Simulation summary

r²SCAN+rVV10 run on NaIn5Br6 (C2/m, monoclinic) finished: formation energy = -0.87 eV atom⁻¹